DFT results

NH₂ on the α-quartz SiO₂(101̄0) surface with a vicinal silanol density of 7.6 per nm², adsorbed as the whole molecule, 0.76 per square nanometre by r²SCAN+rVV10 -> O-H(surf)···N hydrogen bond length (shortest, H···N) 1.66 Å, largest change in nitrogen-hydrogen bond length on adsorption -0.005 Å